We ran r2SCAN meta-GGA on a Zn atom (bonded to 4 O; 3.76 Å from the defect) (the higher in shift of 2 such) at an O vacancy (charge 0; the missing O was bonded to 1 In, 1 Ga and 2 Zn; nearest metals Ga at 1.7 Å, Zn at 1.7 Å, Zn at 1.9 Å, In at 2.8 Å and Ga at 3.5 Å) in amorphous In-Ga-Zn-O (In:Ga:Zn = 1:3:6) (remark: not checked against measurements; a learned potential made the glass; with the core hole its sign may differ) and found that its Zn 1s BE shift (initial state only) vs. mean Zn BE of the defect-free film is 0.18 eV and its initial-state ΔBE(Zn 1s) vs. the same atom without the defect is 0.04 eV.
We ran PBE0-D3(BJ)/SMD//B3LYP-D4 on the aqueous cleavage of the Si-O bond of Si(CH=CH2)(OH)2-OSiH3 (a cluster model of a low-k film or a silane's monolayer) by water (3 further explicit waters, in pure water, associative path) (remark: this method missed its lab check; the change with temperature is unreliable) and found that its log10 of the pseudo-first-order Eyring rate constant per bond in s⁻¹ at 80 °C in pure water is -2.7 and its log10 of the pseudo-first-order Eyring rate constant per bond in s⁻¹ at 160 °C in pure water is -1.6.
We ran r2SCAN on HSE06 geometries on a defect pair of Co in an interstitial position and B at a substitutional site (Co_{i}–B_{Si}) in Si (charge 0, spin 1, about C3v symmetry, nucleus: Si with 1 B at 2.09 Å and 3 Si at 2.39 Å, 4.26 Å from the atom with the most spin) (remark: the isotropic part lacks core polarization) and found that its ²⁹Si isotropic hyperfine coupling constant is 4.37 MHz and its anisotropic part b of the silicon-29 hyperfine interaction (where A∥ = a + 2b) is -0.21 MHz.
When the reaction N-H* + B2H6 → N-B2H5* + H2 on non-crystalline Si3N4 with 4.3 surface NH2 and 4.3 surface NH per square nanometer (1.16 nm² cell, gas at 10 Pa) is calculated with transition-state theory on HSE06-D3(BJ)//r2SCAN+rVV10 (remark: r2SCAN+rVV10 missed its lab check on sticking probabilities; a higher saddle may lie on the way; its edge-sharing tetrahedra may be unusually reactive; one patch of a glass that a learned potential made; other bonds change too; the saddle may be that of another motion; the slab has a lower form; with estimated vibrations), the log10 of the first-order rate constant for reaction of the adsorbed species, in s⁻¹, at 250 °C is -7.4.